Calculated properties

According to VASP (PBE), a 16-µm-thick wurtzite GaN drift layer doped at 4×10¹⁵ cm⁻³ has an electrical breakdown voltage of 1890 V, a log₁₀ tunnelling current density at breakdown of -2.71 A/cm² and a hole-initiated impact ionisation threshold (E_th,h) of 3.05 eV.